First-principles data

formula & system & functional & remark & result \\
\hline
gaseous SiCl3(OAc) & name: (acetato)trichlorosilane & binary-encounter-Bethe (BEB) theory on Hartree-Fock orbitals with an ωB97M-V threshold & not checked against measurements & electron-impact ionization rate coefficient (Maxwellian electrons, kT = 2 eV) 1.6e-16 m³/s \\
gaseous BMeCl & name: chloro(methyl)boron & binary-encounter-Bethe (BEB) theory on G0W0 levels//ωB97X-D3(BJ) & not checked against measurements & electron-impact ionization rate coefficient (Maxwellian electrons, kT = 2 eV) 2.8e-16 m³/s; electron-impact ionization rate coefficient (Maxwellian electrons, kT = 3 eV) 2e-15 m³/s; electron-impact ionization rate coefficient (Maxwellian electrons, kT = 5 eV) 1.2e-14 m³/s; electron-impact ionization rate coefficient (Maxwellian electrons, kT = 10 eV) 6.1e-14 m³/s \\
gaseous 1,4-C6H4(NH2)2 & name: 1,4-diaminobenzene & binary-encounter-Bethe (BEB) theory on G0W0 levels//ωB97X-D3(BJ) & not checked against measurements & electron-impact ionization rate coefficient (Maxwellian electrons, kT = 2 eV) 1.1e-15 m³/s; electron-impact ionization rate coefficient (Maxwellian electrons, kT = 3 eV) 6.3e-15 m³/s; electron-impact ionization rate coefficient (Maxwellian electrons, kT = 5 eV) 3.3e-14 m³/s; electron-impact ionization rate coefficient (Maxwellian electrons, kT = 10 eV) 1.5e-13 m³/s \\
gaseous SiPhF2 & name: difluoro(phenyl)silicon & binary-encounter-Bethe (BEB) theory on G0W0 levels//ωB97X-D3(BJ) & not checked against measurements & electron-impact ionization rate coefficient (Maxwellian electrons, kT = 2 eV) 4.9e-16 m³/s; electron-impact ionization rate coefficient (Maxwellian electrons, kT = 3 eV) 3.7e-15 m³/s; electron-impact ionization rate coefficient (Maxwellian electrons, kT = 5 eV) 2.3e-14 m³/s; electron-impact ionization rate coefficient (Maxwellian electrons, kT = 10 eV) 1.2e-13 m³/s \\
gaseous GeCl3(dmp) & name: trichloro(3-dimethylaminopropyl)germane & binary-encounter-Bethe (BEB) theory on G0W0 levels//ωB97X-D3(BJ) & not checked against measurements & electron-impact ionization rate coefficient (Maxwellian electrons, kT = 2 eV) 6.2e-16 m³/s; electron-impact ionization rate coefficient (Maxwellian electrons, kT = 3 eV) 5.6e-15 m³/s; electron-impact ionization rate coefficient (Maxwellian electrons, kT = 5 eV) 3.9e-14 m³/s; electron-impact ionization rate coefficient (Maxwellian electrons, kT = 10 eV) 2.1e-13 m³/s \\
gaseous Cr(CO)5 & name: pentacarbonylchromium & binary-encounter-Bethe (BEB) theory on Hartree-Fock orbitals with an ωB97M-V threshold & not checked against measurements; its ionization threshold is unsure & electron-impact ionization rate coefficient (Maxwellian electrons, kT = 2 eV) 5.4e-16 m³/s; electron-impact ionization rate coefficient (Maxwellian electrons, kT = 3 eV) 3.1e-15 m³/s; electron-impact ionization rate coefficient (Maxwellian electrons, kT = 5 eV) 1.7e-14 m³/s \\
gaseous Ru(C2H4)(CO) & name: carbonyl(ethylene)ruthenium & binary-encounter-Bethe (BEB) theory on G0W0 levels//ωB97X-D3(BJ) & not checked against measurements; a ground state's spin is unsure & electron-impact ionization rate coefficient (Maxwellian electrons, kT = 2 eV) 1.3e-15 m³/s; electron-impact ionization rate coefficient (Maxwellian electrons, kT = 3 eV) 7.2e-15 m³/s; electron-impact ionization rate coefficient (Maxwellian electrons, kT = 5 eV) 3.4e-14 m³/s; electron-impact ionization rate coefficient (Maxwellian electrons, kT = 10 eV) 1.4e-13 m³/s \\
gaseous As(NHMe)3 & name: tris(methylamino)arsine & binary-encounter-Bethe (BEB) theory on Hartree-Fock orbitals with an ωB97M-V threshold & not checked against measurements & electron-impact ionization rate coefficient (Maxwellian electrons, kT = 2 eV) 6.6e-16 m³/s; electron-impact ionization rate coefficient (Maxwellian electrons, kT = 3 eV) 4.4e-15 m³/s; electron-impact ionization rate coefficient (Maxwellian electrons, kT = 5 eV) 2.6e-14 m³/s; electron-impact ionization rate coefficient (Maxwellian electrons, kT = 10 eV) 1.3e-13 m³/s \\
gaseous GaH2(SiMe3) & name: dihydrido(trimethylsilyl)gallium & binary-encounter-Bethe (BEB) theory on G0W0 levels//ωB97X-D3(BJ) & not checked against measurements & electron-impact ionization rate coefficient (Maxwellian electrons, kT = 2 eV) 5.3e-16 m³/s; electron-impact ionization rate coefficient (Maxwellian electrons, kT = 3 eV) 4.2e-15 m³/s; electron-impact ionization rate coefficient (Maxwellian electrons, kT = 5 eV) 2.6e-14 m³/s; electron-impact ionization rate coefficient (Maxwellian electrons, kT = 10 eV) 1.3e-13 m³/s \\
gaseous GaF(NH2) & name: amidofluorogallium & binary-encounter-Bethe (BEB) theory on G0W0 levels//ωB97X-D3(BJ) & not checked against measurements & electron-impact ionization rate coefficient (Maxwellian electrons, kT = 2 eV) 1.8e-16 m³/s; electron-impact ionization rate coefficient (Maxwellian electrons, kT = 3 eV) 1.4e-15 m³/s; electron-impact ionization rate coefficient (Maxwellian electrons, kT = 5 eV) 8.7e-15 m³/s; electron-impact ionization rate coefficient (Maxwellian electrons, kT = 10 eV) 4.5e-14 m³/s \\
gaseous NbFCl3 & name: trichlorofluoroniobium & binary-encounter-Bethe (BEB) theory on G0W0 levels//ωB97X-D3(BJ) & not checked against measurements & electron-impact ionization rate coefficient (Maxwellian electrons, kT = 2 eV) 3.1e-16 m³/s; electron-impact ionization rate coefficient (Maxwellian electrons, kT = 3 eV) 2.7e-15 m³/s; electron-impact ionization rate coefficient (Maxwellian electrons, kT = 5 eV) 1.9e-14 m³/s; electron-impact ionization rate coefficient (Maxwellian electrons, kT = 10 eV) 1e-13 m³/s \\
gaseous BEt2Cl & name: chlorodiethylborane & binary-encounter-Bethe (BEB) theory on G0W0 levels//ωB97X-D3(BJ) & not checked against measurements & electron-impact ionization rate coefficient (Maxwellian electrons, kT = 2 eV) 2.7e-16 m³/s; electron-impact ionization rate coefficient (Maxwellian electrons, kT = 3 eV) 2.7e-15 m³/s; electron-impact ionization rate coefficient (Maxwellian electrons, kT = 5 eV) 2.1e-14 m³/s; electron-impact ionization rate coefficient (Maxwellian electrons, kT = 10 eV) 1.2e-13 m³/s \\